Calculated properties

first transition state in the aqueous cleavage of the Si-Si bond of SiH3-SiH3 (a cluster model of silicon) by OH⁻, 6 further explicit waters, etchant at 1 mol/L, associative path; at this point: Si-O forms and H transfer by B3LYP-D4/C-PCM -> Si-Si bond distance (bond to the leaving group) 2.342 angstrom, imag. freq. (abs. value) 106 cm-1, forming Si–O bond distance 2.273 angstrom, attack angle relative to the bond to the leaving group 82 °
the first intermediate in the aqueous cleavage of the Si-Si bond of Si(OH)3-Si(SiH3)3 (a cluster model of silicon) by HF2⁻, 3 further explicit waters, etchant at 1 mol/L, associative path; at this point: adduct by B3LYP-D4/C-PCM -> Si-Si bond distance (bond to the leaving group) 2.359 angstrom, length of the new Si-F bond 1.767 angstrom, angle between the newly formed bond and the leaving-group bond 88 °